BiSbSeTe2, 2D slab / LDA (remark: doubtful) / electron affinity 5.0 eV
InGaSSe, 2D slab, 180°-twisted bilayer, Se-on-In stacking / r²SCAN+D3(BJ) (remark: doubtful) / electron affinity 4.8 eV
InGaS2, sheet, two layers, turned 180°, S over S / PBE+D3 (remark: doubtful) / electron affinity 4.3 eV
SnSiCS, 2D slab, 180°-twisted bilayer, Sn-on-S stacking / LDA (remark: doubtful) / electron affinity 3.6 eV